DFT results

According to PBEsol, a neutral missing Pd atom (VPd) (10-fold site) in tetragonal MnPd5Bi (P4/mmm) (supercell of 28 atoms) has an average outward displacement of the defect's nearest neighbors of -0.038 Å and a maximum atomic displacement in the host lattice of 0.075 Å. According to r2SCAN, monoclinic HfTa2MoC3 (Cm) has a calculated E_g of 0.00 eV. According to r2SCAN, monoclinic CuCdAlTe3(0 1 0) surface (Cm) (film thickness 6.5 Å) has an EA of 4.12 eV. At the LDA level, a (11-20) film of TiV2C2 (about 7 Å thick (on the ordered crystal's own axes), with Zr for the outermost Ti) shows a DOS near E_F (about ±0.2 eV) of 0.771 states/eV per atom and a maximum spin magnetic moment on a single atom of 0.000 Bohr magnetons. According to LDA, a neutral Ca self-interstitial (Ca(i)) in tetragonal CaIn2Ga2 (I4/mmm) (25-atom cell, chemical potentials of the pure elements) (remark: doubtful: it includes the strain energy of another functional's geometry) has an E_form of 0.22 eV. At the PBEsol level, cubic Mg2Rh6C(1 1 1) surface (Fm-3m) (film thickness 9.0 Å) shows a DOS near E_F (about ±0.2 eV) of 0.751 states/eV per atom. At the vdW-DF-C09 level, a neutral S vacancy (site 1 of 4) in kingstonite (Rh3S4) (C2/m) (42-atom cell, S-rich) (remark: doubtful: it includes the strain energy of another functional's geometry) shows an E_form of 3.32 eV. In experiments on undoped PbTe (Fm-3m), the band gap is 0.3 eV (approximate). According to PBEsol, a substitutional vanadium impurity at the Pb site in rocksalt PbTe (Fm-3m) (on 1 of 16 sublattice sites) (remark: doubtful) has a calculated max. energy gap near E_F of 0.437 eV. At the PBEsol level, monoclinic NiNbO4 (C2/m) shows an enthalpy of formation of -1.88 eV per atom. According to r2SCAN, monoclinic CoPdNi3(0 1 0) surface (Cm) (film thickness 6.4 Å) has a surface energy per unit area of 2.15 J m-2. Experimentally, KHS (B22, R-3m) has a density of 1.71 g/cm³. At the HSE06 level, orthorhombic KHS (Cmcm) shows a length of lattice vector a of 4.740 Å, a cell length b of 7.036 Å, a length of lattice vector c of 8.381 Å, a theoretical density of 1.715 g/cm^3, a nearest-neighbor distance averaged over all atoms of 1.956 Å and a minimum interatomic distance of 1.342 Å. According to PBEsol, monoclinic Lu2Ge2O7(1 1 0) surface (C2/m) (film thickness 5.4 Å) has an EA of 3.52 eV.